First-principles data

[PET-OMat-S (machine-learned potential)] Pd2LiAg3H4 [Amm2, orthorhombic]: compression modulus = 78 GPa